Computed values

Crystal  Symmetry  System  Theory  Remark  Formation energy per atom [eV atom⁻¹]  experimental value
monoclinic Cu5Pt  P2/m  -  MACE-MPA-0 (machine-learned potential)  -  -0.07  -
tin monotelluride  -  two-dimensional (2D) nanosheet  DFT (LDA)  -  -0.12  -
orthorhombic InBAsSb  Pmm2  -  DFT-PBEsol  -  0.30  -
BiGaSe2Te  R3m  -  PET-MAD-S 1.6+D3(BJ) (machine-learned potential)  -  -0.37  -
tetragonal TiSnPb2O6  P4mm  starting from the monoclinic Cm structure  DFT-r2SCAN  doubtful: it includes the strain energy of another functional's geometry  -2.05  -
monoclinic Pd2Co2GeSi3  Pm  -  DFT-PBEsol  -  -0.57  -
cubic Sn4C3Ge  P-43m  -  r2SCAN+rVV10  doubtful: it includes the strain energy of another functional's geometry  0.74  -
orthorhombic NiPdPtMn  Pmmm  -  DFT-r2SCAN  doubtful: it includes the strain energy of another functional's geometry  -0.37  -
BiSb  R3m  -  WC  doubtful: it includes the strain energy of another functional's geometry  0.01  -
tetragonal Hf2AlKO6  P4/mmm  -  DFT-r2SCAN  -  -2.71  -
monoclinic PtWSe4  P2/m  -  DFT-PBE  doubtful: it includes the strain energy of another functional's geometry  -0.20  -
tetragonal germanium(II) fluoride  P4_2/mnm  -  rev-vdW-DF2  -  -2.04  GeF2 (P212121): formation enthalpy = -157.35 kcal/mol, or -2.2745 eV/atom (298 K)
tetragonal TiBaGe  P4/nmm  -  MACE-MPA-0 (machine-learned potential)  -  -0.45  -
zincblende SiGe  F-43m  -  optB86b-vdW  -  0.04  -
Li2PbPSb  P4mm  -  DFT-PBEsol  -  -0.14  -
monoclinic Sn2SSe3  C2  -  PET-OMat-S (machine-learned potential)  doubtful: it relaxed to a cell whose proportions differ from the given one's by over 8%  -0.32  -